DFT results

Mg₄CuAg intermetallic (space group P4/mmm) by DFT (LDA) → cell volume per atom 17.5 A^3/atom
AlSiP (space group Cm) by DFT-HSE06 → theoretical bandgap energy 1.74 eV
ordered Mg₀.₂Zn₀.₈Se₀.₂Te₀.₈ (space group Imm2) by DFT (LDA) (remark: doubtful: it includes the strain energy of another functional's geometry) → enthalpy of formation -0.50 eV per atom
YCoGa₂ intermetallic (space group Cmcm) by MACE-MPA-0 (machine-learned potential) → enthalpy of formation -0.56 eV per atom
Ga₂S₂Se (space group Cc), -3% equibiaxial strain in (001), other strain components zero by rSCAN → E(ε) − E(0) 12.92 meV atom⁻¹, mean biaxial stress (tension positive) -2.989 GPa
Hf₂ZrTi₃Nb₃Pd₃ (space group Cmm2) by DFT-HSE06 → enthalpy of formation -0.35 eV per atom
CaCoGeSi2 (space group I4mm) by PET-OMat-S (machine-learned potential) → enthalpy of formation -0.45 eV per atom
Mo₃SSe₄Te (space group Cm), (100) plane strained biaxially by -1.2% by rVV10 → cell volume per atom 21.5 A^3/atom
Li5Ni (space group P-62m), on the lattice of Li5Pd by HISS+SOC → theoretical bandgap energy 0.00 eV
lanthanum(III) selenide (La₂Se₃) (space group P3̄m1) by DFT-PBEsol → static dielectric constant ε0 20.3
chromium nickel fluoride CrNiF₆ (space group R3̄) by DFT-r2SCAN → unit-cell edge length a 4.900 Å, lattice parameter c 13.16 Å, density ρ 4.089 g/cm^3, mean NN distance 1.851 Å
Pb₄CdS₃Se₂ (space group I4mm), in the unit cell of Pb₄MgS₃Se₂ by DD-r2SCANH → theoretical bandgap energy 0.78 eV